Bi2 Ca1 Li2 Na2 (R-3m), P_Bi center, substitution level 1/8
functional: HSE06
energy of substitution: 0.04 eV

Al1 Ga1 In2 Sb4 (P-4m2), Tl_In center (site 2 of 3), substitution level 1/8
functional: PBEsol+D3(BJ)
remark: doubtful: it includes the strain energy of another functional's geometry
energy of substitution: 0.53 eV

Au3 Sb2 Sn1 (I4/mmm), Bi_Sn center, substitution level 1/5
functional: BEEF-vdW
remark: doubtful: it includes the strain energy of another functional's geometry
energy of substitution: 0.25 eV

Mo1 Ta1 W2 (P4/mmm), Hf_Ta center, substitution level 1/8
functional: vdW-DF2
remark: doubtful: it includes the strain energy of another functional's geometry
energy of substitution: 0.32 eV

Hg2 Mo2 O7 (P2/c), Cd_Hg center, substitution level 1/8
functional: r2SCAN
energy of substitution: -0.88 eV

As4 Ga3 In2 P1 (Cm), Al_In center (next to 3 As and 1 P), substitution level 1/6
functional: PET-OMat-S (machine-learned potential)
energy of substitution: -0.60 eV

Ba4GeTeI2 (P2/m), Sb substituting for Ge, 1 in 4
functional: PBEsol
energy of substitution: -1.55 eV

Cd1 S1 Te2 Zn2 (Imm2), Cl_S center, substitution level 1/5
functional: r2SCAN
energy of substitution: 0.96 eV

MgV4AlC2 (P-6m2), Tl substituting for Al, 1 in 4
functional: r2SCAN
energy of substitution: 1.48 eV

Mn1 Na2 O6 Te1 (R3), vanadium replacing Mn, substitution level 1/4
functional: r²SCAN+rVV10
energy of substitution: -1.67 eV

AgCuIn2Se4 (I-42m), S substituting for Se, 1 in 16
functional: r²SCAN+SOC
remark: doubtful: it includes the strain energy of another functional's geometry
energy of substitution: -0.13 eV

Hf3Zn3N (Fd-3m), In substituting for Hf, 1 in 12
functional: PET-OMat-S (machine-learned potential)
energy of substitution: 2.38 eV

Ge2 Pd3 Zr1 (Pmc21), Bi_Ge center (next to 8 Pd and 1 Zr), substitution level 1/8
functional: r²SCAN+SOC
remark: doubtful: it includes the strain energy of another functional's geometry
energy of substitution: 0.96 eV

ordered Ge0.25Si0.75 (Pm), Sb_Ge center (next to 3 Ge and 1 Si), substitution level 1/8
functional: r2SCAN
energy of substitution: 1.02 eV

magnesium germanium phosphide (I-42d), Rh_Mg center, substitution level 1/8
functional: PET-OMat-S+D3(BJ) (machine-learned potential)
energy of substitution: 1.17 eV

Al3 Au2 Y3 (P31m), Ni_Au center, substitution level 1/6
functional: OFR2
remark: doubtful: it includes the strain energy of another functional's geometry
energy of substitution: 0.79 eV

SbS (P-3m1), Bi substituting for Sb (site 2 of 3), 1 in 18
functional: r²SCAN+D4
remark: doubtful: the cells may differ in a second way, such as a distortion that only some of them made, so their differences needn't come from the stated change
energy of substitution: -0.59 eV

ordered BaIn2.5Al1.5 (C222), Ga_Al center (5-fold site), substitution level 1/9
functional: HSE06
energy of substitution: -0.24 eV

Cd1 Pb1 Sn2 Te4 (P2/m), Ga_Pb center, substitution level 1/4
functional: PET-MAD-S 1.6 (machine-learned potential)
energy of substitution: 0.68 eV

famatinite Cu3SbS4 (I-42m), Bi substituting for Sb, 1 in 4
functional: SevenNet-l3i5 (machine-learned potential)
energy of substitution: 0.17 eV

Hf2PtSe3Te3, S substituting for Se (site 2 of 3) in a sheet, 1 in 9
functional: r2SCAN
energy of substitution: -0.30 eV

La1 Rh6 Sb1 Si3 (P-6m2), Ge_Si center, substitution level 1/9
functional: r²SCAN-L
remark: doubtful: it includes the strain energy of another functional's geometry
energy of substitution: 0.35 eV

Mg2 Nb1 O6 Sc1 (R3), Cl_O center (site 1 of 2), substitution level 1/24
functional: AM05
remark: doubtful: it includes the strain energy of another functional's geometry
energy of substitution: 4.38 eV

In3 Ni2 (P-3m1), Na_Ni center, substitution level 1/12
functional: PET-OMat-S (machine-learned potential)
energy of substitution: 1.47 eV